amorphous InGaO_x (In/Ga = 1/2), Ga atom (bonded to 6 O; 3.82 Å from the defect) at an O vacancy holding one H (charge +1; as H on metal; the missing O was bonded to 2 In and 1 Ga; nearest metals Ga at 1.9 Å, In at 2.2 Å, In at 2.4 Å, Ga at 3.0 Å and Ga at 3.4 Å) by HSE06 on r2SCAN geometries (remark: such values missed their lab check; a learned potential made the glass) -> quadrupole coupling C_Q of ⁷¹Ga -22.3 MHz
interstitial O in amorphous In-Zn oxide (In:Zn = 5:1), at a site where it rests at charge 0 as a peroxide ion, with O bonded to In at 2.12 Å, In at 2.19 Å, and O bonded to In at 2.18 Å, In at 2.42 Å by HSE06 (remark: a learned potential made the glass; not checked against measurements, and a related check on crystals missed; a single hole may be bound too weakly; one site in one model) -> transition level below conduction band (0/-1) -0.30 eV, transition level below conduction band (-1/-2) 0.75 eV, transition level above valence band (0/-1) 2.28 eV, transition level above valence band (-1/-2) 1.23 eV
bare Cu(111) surface, reaction [C2H5O]* + RuCp2 → C5H5* + [C2H5O]Ru(C5H5) (RuCp2 = bis(cyclopentadienyl)ruthenium) at a full inhibitor layer of ethanol (bound by EtOH → C2H5O* + ½ H2; 4.7 per nm²), less one molecule per cell,, 1.48 nm² surface unit cell, gas-phase pressure of 10 Pa by transition-state theory on r2SCAN+rVV10 (remark: not checked against measurements; a lower path may exist; an inhibitor lifts off the surface, over an unknown barrier; from a constrained structure, not a true saddle; the true top may be higher; with estimated vibrations) -> log10 of the net rate per site in s⁻¹, ignoring competing reactions (150 °C) -25.3, log10 of the net rate per site in s⁻¹, ignoring competing reactions (250 °C) -20.4, log10 of the net rate per site in s⁻¹, ignoring competing reactions (350 °C) -17.0
polar orthorhombic (Pca21) HfO2 with Sc on 6.25% of the cation sites, compensating vacancies on 1.56% of the O sites and uncompensated vacancies on 3.12% of the O sites, stress-free, one quasi-random Hf30Sc2O61 cell, uniform polarization reversal with oxygen crossing the cation planes, through Pbcm by r2SCAN (remark: the same calculation in r2SCAN+rVV10 missed its lab check; real films switch at far lower fields) -> intrinsic coercive field from the path's steepest slope (forward) 18.6 MV/cm, intrinsic coercive field from the path's steepest slope (backward) 17.9 MV/cm
bare TiN(100) versus amorphous Si3N4 with 4.3 NH2 and 4.3 NH per nm², initial uptake of tricarbonyl(2,3-dimethylbutadiene)ruthenium after the inhibitor acetylacetone (enol) (100 Pa; a layer with a one-molecule gap in each cell wherever it stays), precursor at 10 Pa by transition-state theory on optB88-vdW//r2SCAN+rVV10 (no better than guessing on published processes) (remark: r2SCAN+rVV10 missed its lab check on sticking probabilities; first steps on ideal surfaces, not a film's selectivity; one patch of a glass that a learned potential made; the limits are for a further step that takes 1 s or no time; the slab has a lower form; this approach missed its lab check on selectivity; uptake on TiN(100) may be too low) -> lower limit of log10 of the uptake rate on TiN(100) over that on Si3N4 (150 °C) -0.4, lower limit of log10 of the uptake rate on TiN(100) over that on Si3N4 (250 °C) -3.3, lower limit of log10 of the uptake rate on TiN(100) over that on Si3N4 (350 °C) -5.4, upper limit of log10 of the uptake rate on TiN(100) over that on Si3N4 (150 °C) 1.1, upper limit of log10 of the uptake rate on TiN(100) over that on Si3N4 (250 °C) 0.4, upper limit of log10 of the uptake rate on TiN(100) over that on Si3N4 (350 °C) 0.0
reaction Rh(cod)(Cp)* → Rh(cod)* + (Cp)* on Rh(111) precovered with 5.1 H per nm², 1.57 nm² cell, cod: 1,5-cyclooctadiene by harmonic transition-state theory on optB88-vdW//rev-vdW-DF2 (remark: the same calculation in rev-vdW-DF2 missed its lab check on clean surfaces' barriers; the path may rise further; any barrier to entering the layer is left out; only an estimate, as no saddle converged; may be too fast, as any rise to the separated fragments isn't counted) -> log10 of the reaction probability per collision from the gas (300 °C, if the layer doesn't block it) 0.0
sapphire (Al2O3), P_O defect, charge 0, spin 1/2, about C2 symmetry, nucleus: O with 4 Al at 1.85 to 1.95 Å, 2.95 Å from the atom with the most spin, mean of 2 alike by r2SCAN on HSE06 geometries (remark: in a test radical the isotropic part was over 25% off the all-electron value) -> isotropic ¹⁷O hyperfine coupling a -8.37 MHz, axial ¹⁷O hyperfine coupling b (A∥ = a + 2b) -2.57 MHz
β-Si3N4(0001) terminated with 6.0 NH2/nm² and 6.0 NH/nm², etch step (*N)2GeF2 + HF(g) → (*N)GeF3···*NH (HF adding across the Ge-N back bond; once the site has reacted with 1 HF; Ge in place of the reacting Si atom; the site also has a dative bond to *NH2), 1.50 nm² surface cell by r2SCAN+rVV10 -> Ge-F distance at the transition state (a bond that the reaction forms) 2.43 Å, N-H distance at the transition state (a bond that the reaction forms) 1.21 Å, F-H distance at the transition state (a bond that the reaction breaks) 1.24 Å, lower bound on the transition state's imaginary frequency 431 cm-1
bixbyite In2O3, vanadium substituting for In, In site surrounded by 6 O atoms averaging 2.19 Å away, m_tot(q = +2) = 0 μB, m_tot(q = +1) = 1 μB by HISS (remark: this method missed its lab check) -> transition level above valence band (+2/+1) 1.57 eV, transition level below conduction band (+2/+1) 1.98 eV
ZnInGaO4 (zinc indium gallium oxide) (space group R3m, no. 160), Sc_Zn defect by r2SCAN with HSE06 band edges + a hydrogenic model with r2SCAN's band mass (remark: less sure for a partly filled d or f shell; the host's gap may be too narrow; this method missed its lab check) -> transition level above valence band (+1/0) 3.00 eV, transition level below conduction band (+1/0) 0.03 eV
bare (001) face of TiSi2 in the C54 structure versus a-SiO2 with an areal OH density of 4.1 nm⁻², initial uptake of MoCl5 after the inhibitor trimethoxy(propyl)silane (100 Pa; a full layer wherever it stays), at 10 Pa precursor by transition-state theory on rev-vdW-DF2//r2SCAN+rVV10 (no better than guessing on published processes) (remark: this method missed its lab check on sticking probabilities; first steps on ideal surfaces, not a film's selectivity; one patch of a glass that a learned potential made; the slab has a lower form; this approach missed its lab check on selectivity; uptake on SiO2 may be too low; uptake on TiSi2(001) is rough) -> log10 of the uptake rate on TiSi2(001) over that on SiO2 (250 °C) 2.0, log10 of the uptake rate on TiSi2(001) over that on SiO2 (400 °C) 2.5, log10 of the uptake rate on TiSi2(001) over that on SiO2 (550 °C) 2.8
polar orthorhombic (space group No. 29) Hf0.5Zr0.5O2 with Sc on 6.25% of cation sites, compensating V_O on 1.56% and uncompensated V_O on 3.12% of O sites, zero stress, one Hf15Zr15Sc2O61 SQS supercell, coherent switching, oxygen moving across the cation planes, Pbcm pathway by r2SCAN (remark: the same calculation in r2SCAN+rVV10 missed its lab check; real films switch at far lower fields) -> intrinsic coercive field from the path's steepest slope (forward) 16.5 MV/cm, intrinsic coercive field from the path's steepest slope (backward) 15.8 MV/cm
a-HfO2 with a surface OH coverage of 6.7 per nm², MoO2Cl2 adsorbed on a full inhibitor layer of aniline (bound by aniline + OH* → C6H6N* + H2O; 4.2 per nm²), 1.19 nm² supercell by HSE06-D3(BJ)//r2SCAN+rVV10 (remark: not checked against measurements; one patch of a glass that a learned potential made) -> molecular adsorption energy (negative if bound) -0.58 eV
gas-phase reaction BMe2(NHtBu) → BMe2(NH2) + Me2C=CH2 by r2SCAN-D4//PBE0-D3(BJ) (remark: not checked against measurements) -> reaction enthalpy at 298 K 54.0 kJ/mol
a-SiO2 with a surface OH coverage of 4.1 per nm², tetrakis(dimethylamido)hafnium adsorbed on a full inhibitor layer of dichlorodimethylsilane (bound by SiMe2Cl2 + H* → SiC2H6Cl* + HCl; 2.8 per nm²), 1.45 nm² supercell by HSE06-D3(BJ)//r2SCAN+rVV10 (remark: not checked against measurements; one patch of a glass that a learned potential made; the slab has a lower form) -> molecular adsorption energy (negative if bound) -0.75 eV
the gas-phase ligand exchange SiF4 + AlCl3 → SiClF3 + AlCl2F by ωB97M-V//ωB97X-D3(BJ) (remark: not checked against measurements; the saddle lies below the separated products) -> activation enthalpy at 298 K (from separated reactants, singlet path) 19.4 kJ/mol
bare GaN(10-10), C atom (in C2H5S; bonded to 2 H, C and S) of reacted EtSH (split into C2H5S (on Ga) and H (on N)), coverage 1.01 per nm² by r2SCAN on r2SCAN+rVV10 geometries (remark: other products may be lower) -> Bader charge of C (ground state) -0.06 e, Bader charge of C (with the core hole, counting its charge) -1.07 e, adsorbate's gain of Bader electrons with the core hole (which overstates the charge transfer) 0.21
bare p(2×2) buckled-dimer (100) surface of silicon modified by adding 5.1 fluorine atoms per square nanometer, recoil ejection of F from the surface, primary knock-on atom F in the topmost position, 1 F–Si bond to the slab, directed along the normal toward vacuum, 1.18 nm² cell, 0 K by r2SCAN molecular dynamics (remark: this method missed its lab check on differences between elements' cohesive energies; from the kinematics of one elastic head-on hit from behind, so not a sputtering threshold) -> minimum He ion energy to give the threshold recoil 11.8 eV, minimum Ne ion energy to give the threshold recoil 6.79 eV, minimum Ar ion energy to give the threshold recoil 7.77 eV, minimum Kr ion energy to give the threshold recoil 11.3 eV, minimum Xe ion energy to give the threshold recoil 15.4 eV, minimum electron energy to give the threshold recoil 55.7 keV
the gas-phase dissociative ionization e⁻ + BBr3(thf) → BBr3⁺ + THF + 2 e⁻, thf: tetrahydrofuran by ωB97M-V//ωB97X-D3(BJ) (remark: not checked against measurements) -> thermochemical threshold energy at 0 K 11.25 eV
dissociative ionization of gas-phase RhOCl2 by electron impact to give RhCl2⁺ + O + 2e⁻ by PBE0-D3(BJ)//ωB97X-D3(BJ) (remark: not checked against measurements; a ground state's spin is unsure) -> thermochemical threshold energy at 0 K 13.37 eV
amorphous Al2SiO5, reaction Si-O + H2O → Si-OH + H-O of one molecule with one Si-O bond, at one 1.6 Å bond picked as typical, with the attacked Si bonded to 4 O, and the leaving O to 2 Si at an angle of 137° to the bond by r2SCAN+rVV10 (remark: this method missed its lab check on reaction energies; a learned potential made the glass; other bonds change too; the search is unsure in glasses with a metal; the attacked bond doesn't fully break) -> free energy of reaction (each gas at 1 bar, 25 °C) 1.34 eV, free energy of reaction (each gas at 1 bar, 400 °C) 2.01 eV, free energy of reaction (each gas at 1 bar, 900 °C) 2.87 eV
C (space group Fd-3m, no. 227), nearest-neighbor C_i–As_C pair, charge 0, Cs symmetry, local vibrational mode: the 4th highest of 4 found about its light atoms by r2SCAN (remark: the defect's name may not fit its relaxed structure; the defect has a further local mode, which wasn't calculated) -> share of the mode's kinetic energy (on a nearby C, the highest in share of 4 such) 0.22, share of the mode's kinetic energy (on a nearby C, the 2nd highest in share of 4 such) 0.22, share of the mode's kinetic energy (on the defect's C) 0.17, share of the mode's kinetic energy (on a C 1.44 Å from the defect's C) 0.16, share of the mode's kinetic energy (on a C 1.45 Å from the defect's C) 0.05, share of the mode's kinetic energy (on a nearby C, the 3rd highest in share of 4 such) 0.05
Nb, Al_Nb defect by PBEsol (remark: this method missed its lab check) -> isotropic principal value of the elastic dipole (positive if it expands the crystal) -2.5 eV
oxygen vacancy complexed with NH in the vicinity of the SiO2/InGaZnO4 interface (both amorphous, model 2), 5.7 Å into the a-SiO2 from interface 2 by HISS (remark: one site in one model; not checked against measurements) -> binding energy (positive if bound) relative to a free NH radical (charge 0 before and after) 7.21 eV, binding energy (positive if bound) relative to a free NH radical (Fermi level at the VBM of amorphous InGaZnO4) 1.06 eV, binding energy (positive if bound) relative to a free NH radical (Fermi level at mid-gap of amorphous InGaZnO4) 4.61 eV, binding energy (positive if bound) relative to a free NH radical (Fermi level at the CBM of amorphous InGaZnO4) 7.21 eV
isolated neutral Rb–Mo diatomic system, lowest-energy electronic solution found, interaction potential in units of the bare nucleus–nucleus Coulomb energy by scalar-relativistic r2SCAN (remark: not checked against measurements) -> screening function (2.4 Å apart) 0.000115, screening function (2.6 Å apart) 4.85e-05, screening function (2.8 Å apart) 8.53e-07, screening function (3 Å apart) -3.32e-05
single F atom inserted into amorphous Ti42Si8N50, average over structural realizations by r2SCAN (remark: not checked against measurements; a learned potential made the glass) -> zero-point correction to the activation energy of permeation (from F2 gas) 0.02 eV
Co(0001) with adsorbed CH3C(CH)(CH3)NH2 by rev-vdW-DF2 -> shortest bond from adsorbate C to surface Co 1.94 Å, shortest bond from adsorbate H to surface Co 1.83 Å, shortest bond from adsorbate N to surface Co 2.08 Å, C-H bond length within the adsorbate 1.16 Å, C-C bond length within the adsorbate 1.54 Å, C-N bond length within the adsorbate 1.52 Å
gaseous MoH2F3, name: trifluorodihydridomolybdenum by CCSD(T)//ωB97X-D3(BJ) (remark: not checked against measurements; spin-contaminated) -> vertical electron affinity 1.00 eV
an adatom of Te on free-standing monolayer 2H-MoTe2 by rev-vdW-DF2 -> most stable charge with Fermi level in mid gap 0.00 e
HfZrO4 (hafnium zirconium oxide) (space group Pc, no. 7), F_O defect, chemically ordered alloy, most stable configuration at every charge state by HSE06 (remark: the supercell may bias an open shell's anisotropy; its two charges lie on unlike sites or axes; not checked against measurements) -> transition level above the valence band top at a hydrostatic volume change of -1.5% (+1/0) 5.324 eV, transition level above the valence band top at a hydrostatic volume change of +1.5% (+1/0) 5.235 eV, transition level above the valence band top at +2% biaxial strain in the (001) plane (+1/0) 5.260 eV, transition level above the valence band top at -1% strain under uniaxial stress along [100] (+1/0) 5.244 eV, transition level above the valence band top at +1% strain under uniaxial stress along [100] (+1/0) 5.305 eV
polar o-ZrO2 co-doped on the cation sublattice with Ga (6.25%) and Nb (6.25%), stress-free cell, one SQS of composition Zr28Ga2Nb2O64, uniform +P to -P reversal, polar ↔ spacer layers by r2SCAN (remark: the same calculation in r2SCAN+rVV10 missed its lab check; another path to the same state is lower; real films switch at far lower fields) -> intrinsic coercive field from the path's steepest slope (forward) 8.8 MV/cm, intrinsic coercive field from the path's steepest slope (backward) 6.8 MV/cm
bare W(110) surface, full inhibitor layer of 1,2,4-triazole (bound by triazole → C2H3N3*), in-plane cell area 1.48 nm², areal density of 2.7 molecules/nm² by r2SCAN+rVV10 (remark: this method missed its lab check on layers' densities and losses; sensitive to the site) -> mean reaction energy per molecule -4.96 eV, reaction energy of putting back the most weakly held molecule -4.54 eV